Computed values

Zr2TaSe5Te (Cm) by rVV10 -> B_0 35 GPa
SrPt2GaAl (I-4m2) by MACE-MPA-0 (machine-learned potential) -> B_0 81 GPa
GaAl3As2Sb2 (Cm) by DFT-LDA -> B_0 64 GPa
Hf3TaNb2C6 (C2/m) by PET-MAD-S 1.6 (machine-learned potential) -> B_0 251 GPa
AlTa2W5 (Pm) by MACE-MPA-0 (machine-learned potential) -> B_0 274 GPa
V3CrPt12 (Im-3m) by SevenNet-l3i5 (machine-learned potential) -> B_0 222 GPa
AuCuF6 (R-3) by GGA-PBEsol -> B_0 27 GPa
Co3Pd (I4/mmm) by EAM (force field) -> B_0 175 GPa
Ga3Al2PAs4 (Cm) by GGA-PBEsol -> B_0 73 GPa
PtPdNi2 (R-3m) by EAM (force field) -> B_0 182 GPa
Sr2Ni3Pd3Sn (P1) by GGA-PBEsol -> B_0 98 GPa
RbSrCl3 (P4/mbm) by GGA-PBEsol -> B_0 23 GPa
MgHfPd2 (Cmmm) by MACE-MPA-0 (machine-learned potential) -> B_0 78 GPa
TiV2WSi2 (Pm) by GGA-PBEsol -> B_0 195 GPa
HfPdCu (P4/mmm) by MACE-MPA-0 (machine-learned potential) -> B_0 141 GPa
Co5Cu2 (P3m1) by PET-OMat-S (machine-learned potential) -> B_0 166 GPa
Co2PdPtNi8 (C2/m) by SevenNet-0 (machine-learned potential) -> B_0 247 GPa
BaZnGa (Pnma) by PET-MAD-S 1.6 (machine-learned potential) -> B_0 32 GPa
LaYLu2O6 (Pmn2_1) by MACE-MPA-0 (machine-learned potential) -> B_0 145 GPa
Zr2Ni2In (Cmmm) by GGA-PBEsol -> B_0 124 GPa
Pt2Ni5 (C2/m) by MEAM (force field) -> B_0 208 GPa
Mg2Hg2STe3 (Pm) by PET-OMat-S (machine-learned potential) -> B_0 36 GPa
Zr6FeCo5 (Cmmm) by PET-OMat-S (machine-learned potential) -> B_0 131 GPa
Ca2Ir2GaGe (P4mm) by GGA-PBEsol -> B_0 75 GPa
Hf2Al (P6_3/mmc) by HSE -> B_0 118 GPa
LiZrCu3Au (R3m) by MACE-MPA-0 (machine-learned potential) -> B_0 109 GPa
Y6Ni3PtAg6 (P-6) by SevenNet-0 (machine-learned potential) -> B_0 74 GPa
Zr5Al3 (Fmmm) by EAM (force field) (remark: doubtful: it relaxed to a cell whose proportions differ from the given one's by over 8%) -> B_0 87 GPa
Cd2SnGeP4 (I-4) by PET-MAD-S 1.6 (machine-learned potential) -> B_0 66 GPa
Cu10Hg4AlGa (Cmmm) by PET-OMAD-S (machine-learned potential) -> B_0 120 GPa
Mg5Pd4Ni (P4/mmm) by MACE-MPA-0 (machine-learned potential) (remark: doubtful: it relaxed to a cell whose proportions differ from the given one's by over 8%) -> B_0 87 GPa
TaNb4Ru5 (P4/m) by PET-OMAD-S (machine-learned potential) -> B_0 240 GPa